transition-state theory on ωB97M-V//r2SCAN+rVV10 run on amorphous SiO2 with a methylated surface, used as a model of SiOCH, having 2.8 Si-CH3 and 1.4 OH per square nanometer, reaction OH* + pyrrole → NC4H4* + H2O, 1.45 nm² cell, gas at 10 Pa (remark: not checked against measurements; one patch of a glass that a learned potential made; the slab may have a lower form) finished: −kB d ln k_des/d(1/T) of the gaseous product at 250 °C = 0.25 eV, log10 of the rate coefficient for desorption of the gaseous product in s⁻¹ at 250 °C = 12.2
transition-state theory on HSE06-D3(BJ)//r2SCAN+rVV10 run on amorphous Si3N4 surface with 4.3 NH2 nm⁻² and 4.3 NH nm⁻², reaction N-H* + MoO2Cl2 → N-MoO2Cl* + HCl at a full inhibitor layer of CF3C2H4SH (bound by CF3C2H4SH + NH2* → C3H4SF3* + NH3; 3.4 per nm²), less one molecule per cell,, 1.16 nm² cell, gas at 10 Pa (remark: not checked against measurements; its edge-sharing tetrahedra may be unusually reactive; one patch of a glass that a learned potential made; the reference layer relaxed to a lower form; the slab has a lower form; with estimated vibrations) finished: −kB d ln k_des/d(1/T) of the gaseous product at 400 °C = 0.46 eV, log10 of the rate coefficient for desorption of the gaseous product in s⁻¹ at 400 °C = 12.5
transition-state theory on HSE06-D3(BJ)//r2SCAN+rVV10 run on amorphous HfO2 with 6.7 OH/nm², reaction C6H6N* + H* → aniline at a full inhibitor layer of aniline (bound by aniline + OH* → C6H6N* + H2O; 4.2 per nm²), 1.19 nm² cell (remark: r2SCAN+rVV10 missed its lab check on layers' densities and losses; one patch of a glass that a learned potential made; other bonds change too; with estimated vibrations) finished: −kB d ln k_des/d(1/T) of the gaseous product at 250 °C = 1.49 eV, log10 of the rate coefficient for desorption of the gaseous product in s⁻¹ at 250 °C = 3.6